First-principles data

At the r²SCAN+rVV10 level, the reaction O-H* + MoOCl4 → O-MoOCl3* + HCl at a full inhibitor layer of acetic acid (bound by AcOH + OH* → C2H3O2* + H2O; 3.4 per nm²), less one molecule per cell, on amorphous SiO$_{2}$ film surface with an areal OH density of 4.1/nm² (1.45 nm² supercell) (remark: one patch of a glass that a learned potential made; the slab has a lower form) shows a q$_{Bader}$ of the reacting O atom at the transition state of -1.40 e, a q$_{Bader}$ of the reacting H atom at the transition state of 0.53 e, a q$_{Bader}$ of the reacting Mo atom at the transition state of 2.50 e and a q$_{Bader}$ of the reacting Cl atom at the transition state of -0.54 e.
According to r²SCAN+rVV10, the reaction O-H* + WCl5 → O-WCl4* + HCl at a full inhibitor layer of acetic acid (bound by AcOH + OH* → C2H3O2* + H2O; 5.4 per nm²) on amorphous Al$_{2}$O$_{3}$ film surface with an areal OH density of 7.2/nm² (1.11 nm² supercell) (remark: a surface atom is drawn up, over an unknown barrier; an unconfirmed saddle; one patch of a glass that a learned potential made; other bonds change too; the reference layer relaxed to a lower form; the slab has a lower form) has a q$_{Bader}$ of the reacting O atom at the transition state of -1.21 e, a q$_{Bader}$ of the reacting H atom at the transition state of 0.49 e, a q$_{Bader}$ of the reacting W atom at the transition state of 2.39 e and a q$_{Bader}$ of the reacting Cl atom at the transition state of -0.51 e.
At the r²SCAN+rVV10 level, the reaction O-[C5H13O2Si]* + MoO2Cl2 → O-MoO2Cl* + [C5H13O2Si]Cl* at a full inhibitor layer of trimethoxy(propyl)silane (bound by Si(nPr)(OMe)3 + H* → SiC5H13O2* + CH4O; 2.5 per nm²), less one molecule per cell, on amorphous HfO$_{2}$ film surface with an areal OH density of 6.7/nm² (1.19 nm² supercell) (remark: one patch of a glass that a learned potential made) shows a q$_{Bader}$ of the reacting O atom at the transition state of -1.53 e, a q$_{Bader}$ of the reacting Si atom at the transition state of 3.19 e, a q$_{Bader}$ of the reacting Mo atom at the transition state of 2.56 e and a q$_{Bader}$ of the reacting Cl atom at the transition state of -0.56 e.